{"formula": "fluorine adatom on platinum (111)", "xc": "r2SCAN+rVV10", "remark": "this method missed its lab check on barriers; the program warned about an electronic state", "hopping diffusion barrier in the easiest direction [eV]": 0.170}
{"formula": "lead adatom on tungsten (110)", "xc": "r2SCAN+rVV10", "remark": "this method missed its lab check on barriers", "hopping diffusion barrier in the easiest direction [eV]": 0.329}
{"formula": "a single In adatom on Si(100)-(2×1), with one OH and one H on each dimer, and every OH on the same side of the row", "xc": "r2SCAN+rVV10", "remark": "this method missed its lab check on barriers; the search for paths was incomplete; may depend on the cell and k-mesh", "hopping diffusion barrier in the easiest direction [eV]": 0.590, "hopping diffusion barrier in the second easiest direction [eV]": 0.631}
{"formula": "a single W adatom on Cu(100) with Ge in a quarter of its top layer", "xc": "r2SCAN+rVV10", "remark": "not checked against measurements; the adatom is metastable, as it's lower once it enters or rearranges the surface; it may sink or react before it hops; a lower route may have been missed; functionals disagree on its spin; the added element's arrangement is assumed", "hopping diffusion barrier in the easiest direction [eV]": 0.743, "barrier for exchange with a surface atom [eV]": 0.190}